Simulation summary

According to r2SCAN, the metal with the most spin at an O vacancy (charge +1) in low-density non-crystalline InGaZnO₄ (mass density 4.75 g/cm³) (remark: not checked against measurements; a learned potential made the glass; this method's Ga and In couplings were 30 to 70% too small in two measured radicals; the isotropic part lacks core polarization; such forms are almost never the stable ones; some sites may ionize in a larger cell) has an isotropic ¹¹⁵In hyperfine coupling (mean over 22 sites where that is In) of 3479 MHz, an isotropic ¹¹⁵In hyperfine coupling (lowest of 22 sites where that is In) of 1511 MHz, an isotropic ¹¹⁵In hyperfine coupling (highest of 22 sites where that is In) of 6941 MHz, a scatter (1σ) of the isotropic ¹¹⁵In hyperfine coupling (over 22 sites where that is In) of 1563 MHz, an isotropic ¹¹⁵In hyperfine coupling (mean over the 7 sites where it's bonded to 3 O) of 4512 MHz and an isotropic ¹¹⁵In hyperfine coupling (mean over the 13 sites where it's bonded to 4 O) of 2931 MHz.